Simulation summary

Compound & Symmetry & Theory & Integrated solar absorptance A$_{sol}$ of an optically flat surface [%] & LSPR quality factor −ε′/ε″ (λ = 633 nm) & R at 633 nm [%] & Luminous transmittance in daylight (10 nm film) [%] \\
\hline
CaPb3Sn & Cmmm & r2SCAN & 21 & 1.07 & 78 & 17 \\